Relaxed structures from a DFT study of an adlayer of atomic Si on Al/Cu-terminated η2-CuAl(001) (axes b < c < a)

They can include metastable forms and reference structures, such as a clean host or a free molecule. Learned potentials proposed many of the starting structures, and made any amorphous part.

A slab (Al60Cu55Si13), relaxed in rev-vdW-DF2 with the first 80 atoms held:
128
Lattice="11.861 0 0 -5.7262 10.3872 0 0 0 27.5" pbc="T T F"
Al 3.222 1.439 6
Cu 5.719 1.651 6.026
Al -0.295 3.516 6
Cu 2.202 3.728 6.026
Al 8.048 5.594 6
Cu -1.315 5.806 6.026
Al 4.531 7.671 6
Cu 7.028 7.883 6.026
Al 1.013 9.749 6
Cu 3.511 9.961 6.026
Al 8.217 1.863 6.053
Al 4.699 3.94 6.053
Al 1.182 6.018 6.053
Al -2.335 8.095 6.053
Al 6.008 10.173 6.053
Cu 1.074 1.818 7.314
Cu 9.417 3.895 7.314
Cu 5.9 5.973 7.314
Cu 2.382 8.05 7.314
Cu -1.135 10.128 7.314
Cu 10.333 1.429 7.399
Cu 6.815 3.507 7.399
Cu 3.298 5.584 7.399
Cu -0.219 7.662 7.399
Cu -3.737 9.739 7.399
Al 5.745 1.694 8.638
Al 2.228 3.772 8.638
Al -1.29 5.849 8.638
Al 7.054 7.926 8.638
Al 3.536 10.004 8.638
Al 2.954 0.985 8.86
Al -0.563 3.063 8.86
Al 7.78 5.14 8.86
Al 4.263 7.217 8.86
Al 0.745 9.295 8.86
Al 0.163 0.276 9.083
Al 8.507 2.353 9.083
Al 4.989 4.431 9.083
Al 1.472 6.508 9.083
Al -2.046 8.586 9.083
Cu 7.436 0.541 10.321
Cu 3.919 2.618 10.321
Cu 0.401 4.696 10.321
Cu -3.116 6.773 10.321
Cu 5.227 8.851 10.321
Cu 4.834 0.152 10.406
Cu 1.317 2.229 10.406
Cu -2.201 4.307 10.406
Cu 6.143 6.384 10.406
Cu 2.625 8.462 10.406
Al 9.552 0.107 11.668
Cu 0.189 0.319 11.694
Al 2.686 0.531 11.72
Al 6.035 2.185 11.668
Cu 8.532 2.397 11.694
Al -0.832 2.608 11.72
Al 2.517 4.262 11.668
Cu 5.015 4.474 11.694
Al 7.512 4.686 11.72
Al -1 6.34 11.668
Cu 1.497 6.551 11.694
Al 3.995 6.763 11.72
Al -4.518 8.417 11.668
Cu -2.02 8.629 11.694
Al 0.477 8.841 11.72
Cu 7.404 0.486 12.982
Cu 3.886 2.564 12.982
Cu 0.369 4.641 12.982
Cu -3.148 6.718 12.982
Cu 5.195 8.796 12.982
Cu 4.802 0.097 13.067
Cu 1.284 2.175 13.067
Cu -2.233 4.252 13.067
Cu 6.111 6.33 13.067
Cu 2.593 8.407 13.067
Al 0.214 0.362 14.305
Al 8.557 2.44 14.305
Al 5.04 4.517 14.305
Al 1.523 6.595 14.305
Al -1.995 8.672 14.305
Al 5.795 1.719 14.549
Al 2.223 3.816 14.537
Al 7.112 7.981 14.514
Al 3.574 10.072 14.518
Al -1.268 5.859 14.585
Al 2.972 1.017 14.701
Al -0.543 3.085 14.748
Al 7.77 5.179 14.763
Al 4.284 7.285 14.753
Al 0.788 9.322 14.79
Cu 3.246 5.439 15.929
Cu 4.157 3.004 16.03
Cu -0.366 7.547 16.002
Cu -3.833 9.64 15.981
Cu 10.237 1.255 16.107
Cu 6.766 3.293 16.085
Cu 0.627 5.12 16.141
Cu -2.879 7.185 16.116
Cu 5.465 9.247 16.096
Cu 7.667 0.882 16.174
Al 1.873 7.143 17.102
Cu 3.019 1.157 17.186
Al 5.34 4.975 17.249
Cu 7.831 5.256 17.237
Cu -0.414 3.173 17.255
Cu 4.348 7.298 17.284
Al 0.459 0.85 17.421
Al 2.1 3.511 17.443
Al 6.819 7.65 17.378
Cu 0.769 9.364 17.372
Al 5.5 1.335 17.505
Al 8.985 2.912 17.454
Al -1.816 9.166 17.454
Al 3.383 9.694 17.462
Al -1.5 5.457 17.606
Si 0.758 5.465 18.903
Si 7.036 3.07 18.957
Si -3.244 6.82 18.977
Si 1.962 0.269 19.293
Si 4.421 6.001 19.418
Si 3.373 2.144 19.452
Si 1.334 7.833 19.504
Si 6.765 5.342 19.644
Si 3.7 8.262 19.556
Si -0.251 9.614 19.552
Si 2.665 4.411 20.019
Si -2.453 8.827 20.064
Si 5.58 1.588 20.204

A slab (Al60Cu55Si13), relaxed in rev-vdW-DF2 with the first 80 atoms held:
128
Lattice="11.861 0 0 -5.7262 10.3872 0 0 0 27.5" pbc="T T F"
Al 3.222 1.439 6
Cu 5.719 1.651 6.026
Al -0.295 3.516 6
Cu 2.202 3.728 6.026
Al 8.048 5.594 6
Cu -1.315 5.806 6.026
Al 4.531 7.671 6
Cu 7.028 7.883 6.026
Al 1.013 9.749 6
Cu 3.511 9.961 6.026
Al 8.217 1.863 6.053
Al 4.699 3.94 6.053
Al 1.182 6.018 6.053
Al -2.335 8.095 6.053
Al 6.008 10.173 6.053
Cu 1.074 1.818 7.314
Cu 9.417 3.895 7.314
Cu 5.9 5.973 7.314
Cu 2.382 8.05 7.314
Cu -1.135 10.128 7.314
Cu 10.333 1.429 7.399
Cu 6.815 3.507 7.399
Cu 3.298 5.584 7.399
Cu -0.219 7.662 7.399
Cu -3.737 9.739 7.399
Al 5.745 1.694 8.638
Al 2.228 3.772 8.638
Al -1.29 5.849 8.638
Al 7.054 7.926 8.638
Al 3.536 10.004 8.638
Al 2.954 0.985 8.86
Al -0.563 3.063 8.86
Al 7.78 5.14 8.86
Al 4.263 7.217 8.86
Al 0.745 9.295 8.86
Al 0.163 0.276 9.083
Al 8.507 2.353 9.083
Al 4.989 4.431 9.083
Al 1.472 6.508 9.083
Al -2.046 8.586 9.083
Cu 7.436 0.541 10.321
Cu 3.919 2.618 10.321
Cu 0.401 4.696 10.321
Cu -3.116 6.773 10.321
Cu 5.227 8.851 10.321
Cu 4.834 0.152 10.406
Cu 1.317 2.229 10.406
Cu -2.201 4.307 10.406
Cu 6.143 6.384 10.406
Cu 2.625 8.462 10.406
Al 9.552 0.107 11.668
Cu 0.189 0.319 11.694
Al 2.686 0.531 11.72
Al 6.035 2.185 11.668
Cu 8.532 2.397 11.694
Al -0.832 2.608 11.72
Al 2.517 4.262 11.668
Cu 5.015 4.474 11.694
Al 7.512 4.686 11.72
Al -1 6.34 11.668
Cu 1.497 6.551 11.694
Al 3.995 6.763 11.72
Al -4.518 8.417 11.668
Cu -2.02 8.629 11.694
Al 0.477 8.841 11.72
Cu 7.404 0.486 12.982
Cu 3.886 2.564 12.982
Cu 0.369 4.641 12.982
Cu -3.148 6.718 12.982
Cu 5.195 8.796 12.982
Cu 4.802 0.097 13.067
Cu 1.284 2.175 13.067
Cu -2.233 4.252 13.067
Cu 6.111 6.33 13.067
Cu 2.593 8.407 13.067
Al 0.214 0.362 14.305
Al 8.557 2.44 14.305
Al 5.04 4.517 14.305
Al 1.523 6.595 14.305
Al -1.995 8.672 14.305
Al 2.276 3.792 14.532
Al -1.279 5.934 14.513
Al 5.782 1.741 14.556
Al 7.095 7.966 14.565
Al 3.559 10.029 14.553
Al -0.584 3.124 14.725
Al 7.803 5.172 14.745
Al 3.038 0.983 14.79
Al 4.268 7.23 14.762
Al 0.776 9.332 14.754
Cu 10.293 1.297 16.024
Cu 6.721 3.389 16.023
Cu 0.57 5.018 15.986
Cu -0.411 7.608 16.011
Cu 5.464 9.174 16.007
Cu 7.715 0.899 16.074
Cu 4.162 3.002 16.132
Cu 3.206 5.408 16.076
Cu -2.906 7.206 16.078
Cu -3.819 9.594 16.124
Al 0.796 1.391 16.7
Al 8.879 2.977 17.224
Cu 7.929 5.267 17.248
Al 1.567 6.923 17.191
Cu 4.413 7.387 17.334
Cu 1.093 9.312 17.315
Al 5.593 1.033 17.407
Cu 3.068 1.161 17.377
Al 5.389 5.13 17.381
Cu -0.537 3.284 17.459
Al -1.436 5.696 17.474
Al 3.527 9.781 17.509
Al 2.064 3.659 17.62
Al 6.939 7.589 17.7
Al -1.008 8.666 18.345
Si -4.537 9.957 18.548
Si 10.898 0.907 18.569
Si 5.819 3.095 18.773
Si 3.272 5.947 18.823
Si 2.405 8.21 19.188
Si 3.612 2.385 19.445
Si -3.397 6.204 19.44
Si 8.011 3.872 19.465
Si -0.008 4.526 19.528
Si 3.26 0.029 19.579
Si 10.217 2.837 19.826
Si -1.075 6.632 19.885
Si 2.3 4.282 20.24

A slab (Al60Cu55Si15), relaxed in rev-vdW-DF2 with the first 80 atoms held:
130
Lattice="11.861 0 0 -5.7262 10.3872 0 0 0 27.5" pbc="T T F"
Al 3.222 1.439 6
Cu 5.719 1.651 6.026
Al -0.295 3.516 6
Cu 2.202 3.728 6.026
Al 8.048 5.594 6
Cu -1.315 5.806 6.026
Al 4.531 7.671 6
Cu 7.028 7.883 6.026
Al 1.013 9.749 6
Cu 3.511 9.961 6.026
Al 8.217 1.863 6.053
Al 4.699 3.94 6.053
Al 1.182 6.018 6.053
Al -2.335 8.095 6.053
Al 6.008 10.173 6.053
Cu 1.074 1.818 7.314
Cu 9.417 3.895 7.314
Cu 5.9 5.973 7.314
Cu 2.382 8.05 7.314
Cu -1.135 10.128 7.314
Cu 10.333 1.429 7.399
Cu 6.815 3.507 7.399
Cu 3.298 5.584 7.399
Cu -0.219 7.662 7.399
Cu -3.737 9.739 7.399
Al 5.745 1.694 8.638
Al 2.228 3.772 8.638
Al -1.29 5.849 8.638
Al 7.054 7.926 8.638
Al 3.536 10.004 8.638
Al 2.954 0.985 8.86
Al -0.563 3.063 8.86
Al 7.78 5.14 8.86
Al 4.263 7.217 8.86
Al 0.745 9.295 8.86
Al 0.163 0.276 9.083
Al 8.507 2.353 9.083
Al 4.989 4.431 9.083
Al 1.472 6.508 9.083
Al -2.046 8.586 9.083
Cu 7.436 0.541 10.321
Cu 3.919 2.618 10.321
Cu 0.401 4.696 10.321
Cu -3.116 6.773 10.321
Cu 5.227 8.851 10.321
Cu 4.834 0.152 10.406
Cu 1.317 2.229 10.406
Cu -2.201 4.307 10.406
Cu 6.143 6.384 10.406
Cu 2.625 8.462 10.406
Al 9.552 0.107 11.668
Cu 0.189 0.319 11.694
Al 2.686 0.531 11.72
Al 6.035 2.185 11.668
Cu 8.532 2.397 11.694
Al -0.832 2.608 11.72
Al 2.517 4.262 11.668
Cu 5.015 4.474 11.694
Al 7.512 4.686 11.72
Al -1 6.34 11.668
Cu 1.497 6.551 11.694
Al 3.995 6.763 11.72
Al -4.518 8.417 11.668
Cu -2.02 8.629 11.694
Al 0.477 8.841 11.72
Cu 7.404 0.486 12.982
Cu 3.886 2.564 12.982
Cu 0.369 4.641 12.982
Cu -3.148 6.718 12.982
Cu 5.195 8.796 12.982
Cu 4.802 0.097 13.067
Cu 1.284 2.175 13.067
Cu -2.233 4.252 13.067
Cu 6.111 6.33 13.067
Cu 2.593 8.407 13.067
Al 0.214 0.362 14.305
Al 8.557 2.44 14.305
Al 5.04 4.517 14.305
Al 1.523 6.595 14.305
Al -1.995 8.672 14.305
Al 5.756 1.739 14.541
Al 2.248 3.833 14.532
Al -1.274 5.907 14.531
Al 7.106 7.98 14.527
Al 3.562 10.034 14.519
Al 0.75 9.306 14.703
Al 2.988 1.034 14.754
Al -0.552 3.096 14.762
Al 7.817 5.16 14.766
Al 4.309 7.248 14.781
Cu 7.657 0.925 16.01
Cu 3.198 5.475 16.005
Cu -0.295 7.512 16.013
Cu -3.751 9.595 16.013
Cu 10.235 1.224 16.062
Cu 4.117 2.992 16.06
Cu 6.665 3.347 16.087
Cu 0.599 5.084 16.092
Cu -2.855 7.179 16.138
Cu 5.437 9.218 16.066
Al 0.744 1.099 16.966
Cu 0.834 9.451 17.186
Al 8.936 2.971 17.254
Cu 7.745 5.258 17.257
Al 6.808 7.566 17.342
Cu 3.166 1.1 17.365
Cu -0.485 3.171 17.379
Al 1.997 3.549 17.45
Al -1.458 5.42 17.444
Al 1.78 7.012 17.419
Cu 4.29 7.323 17.407
Al 5.211 4.905 17.501
Al -1.649 9.113 17.499
Al 3.319 9.699 17.535
Al 5.65 1.39 17.551
Si 10.689 1.248 18.655
Si -5.178 9.67 18.834
Si 7.208 3.295 18.947
Si -3.043 6.717 18.898
Si 0.384 8.044 19.247
Si 3.389 4.339 19.305
Si 1.357 10.156 19.422
Si 3.866 2.005 19.525
Si 4.719 8.452 19.534
Si -3.002 10.322 19.559
Si 4.863 6.128 19.84
Si 7.153 5.4 19.965
Si -1.827 8.329 20.088
Si 9.299 0 20.218
Si 6.069 1.703 20.259

A slab (Al60Cu55Si15), relaxed in rev-vdW-DF2 with the first 80 atoms held:
130
Lattice="11.861 0 0 -5.7262 10.3872 0 0 0 27.5" pbc="T T F"
Al 3.222 1.439 6
Cu 5.719 1.651 6.026
Al -0.295 3.516 6
Cu 2.202 3.728 6.026
Al 8.048 5.594 6
Cu -1.315 5.806 6.026
Al 4.531 7.671 6
Cu 7.028 7.883 6.026
Al 1.013 9.749 6
Cu 3.511 9.961 6.026
Al 8.217 1.863 6.053
Al 4.699 3.94 6.053
Al 1.182 6.018 6.053
Al -2.335 8.095 6.053
Al 6.008 10.173 6.053
Cu 1.074 1.818 7.314
Cu 9.417 3.895 7.314
Cu 5.9 5.973 7.314
Cu 2.382 8.05 7.314
Cu -1.135 10.128 7.314
Cu 10.333 1.429 7.399
Cu 6.815 3.507 7.399
Cu 3.298 5.584 7.399
Cu -0.219 7.662 7.399
Cu -3.737 9.739 7.399
Al 5.745 1.694 8.638
Al 2.228 3.772 8.638
Al -1.29 5.849 8.638
Al 7.054 7.926 8.638
Al 3.536 10.004 8.638
Al 2.954 0.985 8.86
Al -0.563 3.063 8.86
Al 7.78 5.14 8.86
Al 4.263 7.217 8.86
Al 0.745 9.295 8.86
Al 0.163 0.276 9.083
Al 8.507 2.353 9.083
Al 4.989 4.431 9.083
Al 1.472 6.508 9.083
Al -2.046 8.586 9.083
Cu 7.436 0.541 10.321
Cu 3.919 2.618 10.321
Cu 0.401 4.696 10.321
Cu -3.116 6.773 10.321
Cu 5.227 8.851 10.321
Cu 4.834 0.152 10.406
Cu 1.317 2.229 10.406
Cu -2.201 4.307 10.406
Cu 6.143 6.384 10.406
Cu 2.625 8.462 10.406
Al 9.552 0.107 11.668
Cu 0.189 0.319 11.694
Al 2.686 0.531 11.72
Al 6.035 2.185 11.668
Cu 8.532 2.397 11.694
Al -0.832 2.608 11.72
Al 2.517 4.262 11.668
Cu 5.015 4.474 11.694
Al 7.512 4.686 11.72
Al -1 6.34 11.668
Cu 1.497 6.551 11.694
Al 3.995 6.763 11.72
Al -4.518 8.417 11.668
Cu -2.02 8.629 11.694
Al 0.477 8.841 11.72
Cu 7.404 0.486 12.982
Cu 3.886 2.564 12.982
Cu 0.369 4.641 12.982
Cu -3.148 6.718 12.982
Cu 5.195 8.796 12.982
Cu 4.802 0.097 13.067
Cu 1.284 2.175 13.067
Cu -2.233 4.252 13.067
Cu 6.111 6.33 13.067
Cu 2.593 8.407 13.067
Al 0.214 0.362 14.305
Al 8.557 2.44 14.305
Al 5.04 4.517 14.305
Al 1.523 6.595 14.305
Al -1.995 8.672 14.305
Al 5.795 1.695 14.548
Al 2.24 3.848 14.482
Al -1.268 5.892 14.533
Al 7.08 7.981 14.514
Al 3.584 10.041 14.57
Al 2.954 0.999 14.684
Al 0.767 9.299 14.736
Al -0.52 3.105 14.808
Al 7.794 5.162 14.765
Al 4.306 7.271 14.797
Cu 4.164 2.967 15.944
Cu 3.174 5.461 15.945
Cu -0.34 7.503 16.022
Cu -3.838 9.611 15.975
Cu 7.703 0.903 16.076
Cu 10.304 1.26 16.116
Cu 6.729 3.299 16.087
Cu 0.629 5.096 16.102
Cu -2.921 7.166 16.078
Cu 5.45 9.241 16.166
Cu 3.142 1.077 17.158
Cu 7.752 5.229 17.238
Cu 0.729 9.439 17.238
Al 2.175 3.408 17.306
Al 5.228 4.944 17.259
Al 0.543 0.833 17.444
Al 9.02 2.892 17.393
Al -1.532 5.428 17.402
Al 1.731 7.042 17.423
Cu 4.263 7.275 17.385
Al 6.76 7.581 17.365
Al -1.806 9.119 17.402
Al 5.62 1.4 17.526
Cu -0.355 3.202 17.454
Al 3.345 9.699 17.549
Si 7.163 3.34 18.893
Si -3.174 6.728 18.909
Si 0.765 4.467 19.216
Si 2.151 0.145 19.261
Si 3.71 1.869 19.401
Si -0.154 8.491 19.367
Si 4.646 5.836 19.548
Si 1.339 10.246 19.519
Si 3.24 7.698 19.673
Si 3.037 4.072 19.754
Si 1.129 6.663 19.947
Si 7.003 5.419 19.961
Si -2.405 8.63 20.045
Si 3.641 9.995 20.049
Si 5.935 1.804 20.183

A slab (Al60Cu55Si18), relaxed in rev-vdW-DF2 with the first 80 atoms held:
133
Lattice="11.861 0 0 -5.7262 10.3872 0 0 0 27.5" pbc="T T F"
Al 3.222 1.439 6
Cu 5.719 1.651 6.026
Al -0.295 3.516 6
Cu 2.202 3.728 6.026
Al 8.048 5.594 6
Cu -1.315 5.806 6.026
Al 4.531 7.671 6
Cu 7.028 7.883 6.026
Al 1.013 9.749 6
Cu 3.511 9.961 6.026
Al 8.217 1.863 6.053
Al 4.699 3.94 6.053
Al 1.182 6.018 6.053
Al -2.335 8.095 6.053
Al 6.008 10.173 6.053
Cu 1.074 1.818 7.314
Cu 9.417 3.895 7.314
Cu 5.9 5.973 7.314
Cu 2.382 8.05 7.314
Cu -1.135 10.128 7.314
Cu 10.333 1.429 7.399
Cu 6.815 3.507 7.399
Cu 3.298 5.584 7.399
Cu -0.219 7.662 7.399
Cu -3.737 9.739 7.399
Al 5.745 1.694 8.638
Al 2.228 3.772 8.638
Al -1.29 5.849 8.638
Al 7.054 7.926 8.638
Al 3.536 10.004 8.638
Al 2.954 0.985 8.86
Al -0.563 3.063 8.86
Al 7.78 5.14 8.86
Al 4.263 7.217 8.86
Al 0.745 9.295 8.86
Al 0.163 0.276 9.083
Al 8.507 2.353 9.083
Al 4.989 4.431 9.083
Al 1.472 6.508 9.083
Al -2.046 8.586 9.083
Cu 7.436 0.541 10.321
Cu 3.919 2.618 10.321
Cu 0.401 4.696 10.321
Cu -3.116 6.773 10.321
Cu 5.227 8.851 10.321
Cu 4.834 0.152 10.406
Cu 1.317 2.229 10.406
Cu -2.201 4.307 10.406
Cu 6.143 6.384 10.406
Cu 2.625 8.462 10.406
Al 9.552 0.107 11.668
Cu 0.189 0.319 11.694
Al 2.686 0.531 11.72
Al 6.035 2.185 11.668
Cu 8.532 2.397 11.694
Al -0.832 2.608 11.72
Al 2.517 4.262 11.668
Cu 5.015 4.474 11.694
Al 7.512 4.686 11.72
Al -1 6.34 11.668
Cu 1.497 6.551 11.694
Al 3.995 6.763 11.72
Al -4.518 8.417 11.668
Cu -2.02 8.629 11.694
Al 0.477 8.841 11.72
Cu 7.404 0.486 12.982
Cu 3.886 2.564 12.982
Cu 0.369 4.641 12.982
Cu -3.148 6.718 12.982
Cu 5.195 8.796 12.982
Cu 4.802 0.097 13.067
Cu 1.284 2.175 13.067
Cu -2.233 4.252 13.067
Cu 6.111 6.33 13.067
Cu 2.593 8.407 13.067
Al 0.214 0.362 14.305
Al 8.557 2.44 14.305
Al 5.04 4.517 14.305
Al 1.523 6.595 14.305
Al -1.995 8.672 14.305
Al -1.257 5.905 14.532
Al 7.089 7.991 14.502
Al 3.552 10.043 14.523
Al 5.766 1.742 14.551
Al 2.242 3.784 14.567
Al 2.967 1.003 14.679
Al -0.552 3.076 14.709
Al 4.292 7.23 14.741
Al 7.807 5.197 14.809
Al 0.757 9.314 14.769
Cu 0.653 5.089 16.05
Cu 3.197 5.415 16.044
Cu 5.418 9.221 16.038
Cu -3.824 9.598 16.004
Cu 7.649 0.896 16.09
Cu 10.206 1.264 16.051
Cu 4.149 3.043 16.099
Cu 6.741 3.345 16.103
Cu -2.843 7.172 16.086
Cu -0.306 7.501 16.076
Cu 2.941 1.193 17.12
Cu -0.358 3.172 17.183
Cu 4.307 7.292 17.247
Al 8.939 3.014 17.325
Al 5.381 5.036 17.343
Al 6.887 7.604 17.319
Cu 0.771 9.428 17.319
Al 0.426 0.792 17.371
Cu 7.958 5.339 17.391
Al 1.774 7.019 17.446
Al 5.458 1.328 17.453
Al -1.316 5.479 17.538
Al -1.782 9.09 17.456
Al 3.302 9.601 17.493
Al 2.071 3.599 17.683
Si 6.898 3.217 18.742
Si 10.313 1.609 18.896
Si -3.703 10.32 19.05
Si 5.346 8.543 19.086
Si -2.912 6.548 19.313
Si 3.343 1.859 19.361
Si 4.848 6.301 19.513
Si -0.279 9.944 19.522
Si -0.245 3.487 19.573
Si 1.787 8.964 19.59
Si 6.975 5.265 19.921
Si 2.747 5.374 19.917
Si 1.008 6.797 19.902
Si -2.334 8.749 20.088
Si 5.529 1.818 20.211
Si 3.887 10.062 20.181
Si -0.988 5.595 20.319
Si 1.933 3.318 20.466

A slab (Al60Cu55Si18), relaxed in rev-vdW-DF2 with the first 80 atoms held:
133
Lattice="11.861 0 0 -5.7262 10.3872 0 0 0 27.5" pbc="T T F"
Al 3.222 1.439 6
Cu 5.719 1.651 6.026
Al -0.295 3.516 6
Cu 2.202 3.728 6.026
Al 8.048 5.594 6
Cu -1.315 5.806 6.026
Al 4.531 7.671 6
Cu 7.028 7.883 6.026
Al 1.013 9.749 6
Cu 3.511 9.961 6.026
Al 8.217 1.863 6.053
Al 4.699 3.94 6.053
Al 1.182 6.018 6.053
Al -2.335 8.095 6.053
Al 6.008 10.173 6.053
Cu 1.074 1.818 7.314
Cu 9.417 3.895 7.314
Cu 5.9 5.973 7.314
Cu 2.382 8.05 7.314
Cu -1.135 10.128 7.314
Cu 10.333 1.429 7.399
Cu 6.815 3.507 7.399
Cu 3.298 5.584 7.399
Cu -0.219 7.662 7.399
Cu -3.737 9.739 7.399
Al 5.745 1.694 8.638
Al 2.228 3.772 8.638
Al -1.29 5.849 8.638
Al 7.054 7.926 8.638
Al 3.536 10.004 8.638
Al 2.954 0.985 8.86
Al -0.563 3.063 8.86
Al 7.78 5.14 8.86
Al 4.263 7.217 8.86
Al 0.745 9.295 8.86
Al 0.163 0.276 9.083
Al 8.507 2.353 9.083
Al 4.989 4.431 9.083
Al 1.472 6.508 9.083
Al -2.046 8.586 9.083
Cu 7.436 0.541 10.321
Cu 3.919 2.618 10.321
Cu 0.401 4.696 10.321
Cu -3.116 6.773 10.321
Cu 5.227 8.851 10.321
Cu 4.834 0.152 10.406
Cu 1.317 2.229 10.406
Cu -2.201 4.307 10.406
Cu 6.143 6.384 10.406
Cu 2.625 8.462 10.406
Al 9.552 0.107 11.668
Cu 0.189 0.319 11.694
Al 2.686 0.531 11.72
Al 6.035 2.185 11.668
Cu 8.532 2.397 11.694
Al -0.832 2.608 11.72
Al 2.517 4.262 11.668
Cu 5.015 4.474 11.694
Al 7.512 4.686 11.72
Al -1 6.34 11.668
Cu 1.497 6.551 11.694
Al 3.995 6.763 11.72
Al -4.518 8.417 11.668
Cu -2.02 8.629 11.694
Al 0.477 8.841 11.72
Cu 7.404 0.486 12.982
Cu 3.886 2.564 12.982
Cu 0.369 4.641 12.982
Cu -3.148 6.718 12.982
Cu 5.195 8.796 12.982
Cu 4.802 0.097 13.067
Cu 1.284 2.175 13.067
Cu -2.233 4.252 13.067
Cu 6.111 6.33 13.067
Cu 2.593 8.407 13.067
Al 0.214 0.362 14.305
Al 8.557 2.44 14.305
Al 5.04 4.517 14.305
Al 1.523 6.595 14.305
Al -1.995 8.672 14.305
Al 7.122 8.033 14.397
Al 2.235 3.832 14.521
Al -1.229 5.88 14.511
Al 3.557 10.05 14.541
Al 5.768 1.748 14.558
Al 2.976 1.01 14.726
Al 4.305 7.252 14.749
Al 0.765 9.326 14.727
Al -0.552 3.117 14.823
Al 7.764 5.163 14.797
Cu 3.229 5.42 15.983
Cu -2.884 7.117 15.974
Cu -0.323 7.522 15.986
Cu -3.829 9.576 15.959
Cu 7.638 0.932 16.053
Cu 10.231 1.245 16.132
Cu 4.134 2.989 16.058
Cu 5.426 9.264 16.07
Cu 6.686 3.341 16.2
Cu 0.672 5.087 16.175
Al 6.752 7.398 16.963
Cu 0.678 9.418 17.224
Cu 3.064 1.058 17.256
Al -1.598 5.361 17.251
Al 1.926 7.16 17.252
Cu 4.344 7.364 17.292
Al 0.558 0.708 17.432
Cu -0.362 3.065 17.374
Cu 7.828 5.266 17.436
Al -1.861 9.05 17.412
Al 5.543 1.348 17.544
Al 8.957 2.931 17.501
Al 2.142 3.429 17.493
Al 5.184 4.957 17.53
Al 3.17 9.631 17.49
Si 0.259 6.099 18.717
Si 10.133 1.119 18.857
Si 6.951 3.28 18.885
Si 5.894 8.404 19.187
Si 7.735 6.867 19.285
Si 2.298 0.093 19.396
Si -0.376 8.216 19.427
Si 3.731 1.857 19.509
Si 0.436 3.889 19.522
Si 1.017 10.048 19.475
Si 3.69 7.715 19.587
Si 4.302 5.516 19.942
Si 2.701 3.845 20.043
Si 0.079 0.177 20.114
Si -2.576 8.432 20.107
Si 5.911 1.673 20.303
Si 3.184 9.921 20.32
Si 6.595 5.105 20.386

A slab (Al60Cu55Si18), relaxed in rev-vdW-DF2 with the first 80 atoms held:
133
Lattice="11.861 0 0 -5.7262 10.3872 0 0 0 27.5" pbc="T T F"
Al 3.222 1.439 6
Cu 5.719 1.651 6.026
Al -0.295 3.516 6
Cu 2.202 3.728 6.026
Al 8.048 5.594 6
Cu -1.315 5.806 6.026
Al 4.531 7.671 6
Cu 7.028 7.883 6.026
Al 1.013 9.749 6
Cu 3.511 9.961 6.026
Al 8.217 1.863 6.053
Al 4.699 3.94 6.053
Al 1.182 6.018 6.053
Al -2.335 8.095 6.053
Al 6.008 10.173 6.053
Cu 1.074 1.818 7.314
Cu 9.417 3.895 7.314
Cu 5.9 5.973 7.314
Cu 2.382 8.05 7.314
Cu -1.135 10.128 7.314
Cu 10.333 1.429 7.399
Cu 6.815 3.507 7.399
Cu 3.298 5.584 7.399
Cu -0.219 7.662 7.399
Cu -3.737 9.739 7.399
Al 5.745 1.694 8.638
Al 2.228 3.772 8.638
Al -1.29 5.849 8.638
Al 7.054 7.926 8.638
Al 3.536 10.004 8.638
Al 2.954 0.985 8.86
Al -0.563 3.063 8.86
Al 7.78 5.14 8.86
Al 4.263 7.217 8.86
Al 0.745 9.295 8.86
Al 0.163 0.276 9.083
Al 8.507 2.353 9.083
Al 4.989 4.431 9.083
Al 1.472 6.508 9.083
Al -2.046 8.586 9.083
Cu 7.436 0.541 10.321
Cu 3.919 2.618 10.321
Cu 0.401 4.696 10.321
Cu -3.116 6.773 10.321
Cu 5.227 8.851 10.321
Cu 4.834 0.152 10.406
Cu 1.317 2.229 10.406
Cu -2.201 4.307 10.406
Cu 6.143 6.384 10.406
Cu 2.625 8.462 10.406
Al 9.552 0.107 11.668
Cu 0.189 0.319 11.694
Al 2.686 0.531 11.72
Al 6.035 2.185 11.668
Cu 8.532 2.397 11.694
Al -0.832 2.608 11.72
Al 2.517 4.262 11.668
Cu 5.015 4.474 11.694
Al 7.512 4.686 11.72
Al -1 6.34 11.668
Cu 1.497 6.551 11.694
Al 3.995 6.763 11.72
Al -4.518 8.417 11.668
Cu -2.02 8.629 11.694
Al 0.477 8.841 11.72
Cu 7.404 0.486 12.982
Cu 3.886 2.564 12.982
Cu 0.369 4.641 12.982
Cu -3.148 6.718 12.982
Cu 5.195 8.796 12.982
Cu 4.802 0.097 13.067
Cu 1.284 2.175 13.067
Cu -2.233 4.252 13.067
Cu 6.111 6.33 13.067
Cu 2.593 8.407 13.067
Al 0.214 0.362 14.305
Al 8.557 2.44 14.305
Al 5.04 4.517 14.305
Al 1.523 6.595 14.305
Al -1.995 8.672 14.305
Al 5.822 1.761 14.454
Al 2.263 3.861 14.483
Al -1.255 5.876 14.532
Al 7.061 7.976 14.516
Al 3.583 10.034 14.573
Al 2.969 1.003 14.738
Al 7.774 5.157 14.741
Al -0.529 3.097 14.768
Al 4.292 7.249 14.803
Al 0.756 9.33 14.769
Cu 7.692 0.886 16.015
Cu 4.15 2.897 15.953
Cu 6.726 3.345 16.008
Cu 3.247 5.431 16.011
Cu -2.959 7.122 15.999
Cu -0.326 7.519 16.001
Cu -3.854 9.621 15.97
Cu 10.282 1.317 16.1
Cu 0.597 5.05 16.089
Cu 5.452 9.178 16.104
Al 2.052 3.294 17.215
Cu 3.123 1.017 17.328
Al 5.589 1.292 17.256
Cu 7.627 5.351 17.286
Al -1.78 9.029 17.302
Cu 0.871 9.317 17.324
Al 8.723 3.081 17.436
Cu -0.51 3.205 17.388
Al -1.647 5.593 17.439
Cu 4.329 7.255 17.405
Al 0.651 0.758 17.501
Al 1.683 6.911 17.454
Al 3.488 9.816 17.513
Al 5.093 4.584 17.582
Al 7.031 7.82 17.564
Si 10.279 1.391 18.745
Si 0.528 4.987 18.759
Si 2.948 4.165 19.442
Si 2.171 8.847 19.375
Si 6.598 2.142 19.452
Si 6.547 5.528 19.534
Si 0.346 10.279 19.541
Si 2.353 1.824 19.557
Si 8.765 4.885 19.585
Si 3.118 6.67 19.648
Si -2.81 8.148 19.58
Si -1.984 10.337 19.585
Si 5.307 7.478 19.662
Si -4.937 9.07 19.946
Si -1.293 6.3 20.015
Si 8.765 2.593 20.147
Si 0.266 0.931 20.205
Si 5.159 3.784 20.257
